Simulation summary

At the rVV10 level, tetragonal AlCu2Ni (I-4m2, tetragonal) shows a density of states within about 0.4 eV of the Fermi energy of 0.403 states/eV per atom. According to r2SCAN meta-GGA, Sr8Ir4Co3Pt (R3m) has a density of states within about 0.4 eV of the Fermi energy of 0.649 states/eV per atom, a DOS spin polarization near E_F of -34.46 % and a maximum local spin moment of 1.540 μB. At the HSE06+D3(BJ) level, orthorhombic VNb3S8 (Imm2, orthorhombic) shows a density of states within about 0.4 eV of the Fermi energy of 0.209 states/eV per atom, a DOS spin polarization near E_F of -70.12 % and a maximum local spin moment of 1.456 μB. At the r2SCAN meta-GGA level, the (110) surface of MgYPd2 (P4/mmm) (9.5 Å film) shows a surface energy of 1.04 J/m². At the r2SCAN meta-GGA level, monoclinic FeLaSi2 (P2_1/m, monoclinic) shows a lattice constant a of 4.398 Å, a b of 4.088 Å and a c-axis lattice parameter of 8.190 Å. According to MACE-MPA-0 (machine-learned potential), a neutral Ta-site vacancy in cubic RuV2Ta (F-43m, cubic) (32-atom cell, μ_i = μ_i(pure element)) has an energy of formation of 2.98 eV. At the HISS level, neutral antisite Mg on the Ge sublattice in tetragonal Mg4BaGeSi2 (P4/mmm, tetragonal) (32-atom supercell) shows a density of states within about 0.4 eV of the Fermi energy of 0.176 states/eV per atom. At the SOGGA level, Se-site Te (site 3 of 3) in monoclinic titanium triselenide (P2_1/m, monoclinic) (on 1 of 24 sublattice sites) shows a calculated HOMO-LUMO gap of 0.000 eV. At the PBEsol+SOC level, I-site Se in rhombohedral FrICl2 (R-3m, rhombohedral) (on 1 of 8 sublattice sites) shows a net spin magnetic moment per cell of 1 μB, a maximum local spin moment of 0.435 μB and a largest absolute orbital contribution to an atom's magnetic moment of 0.379 μB. According to HSE06 hybrid DFT, monoclinic TlRbS (110) (C2/m, monoclinic) (16.8 Å slab) has a calculated E_g of 1.96 eV. At the rev-vdW-DF2 level, a neutral Rh-site vacancy in tetragonal SnZn2Rh4Si (P4/mmm, tetragonal) (32-atom supercell) shows a density of states within about 0.4 eV of the Fermi energy of 0.341 states/eV per atom. At the DFT (PBEsol) level, the (10-10) surface of ScNb2B6 (P6/mmm) (4.6 Å film) shows a density of states within about 0.2 eV of the Fermi energy of 0.500 states/eV per atom.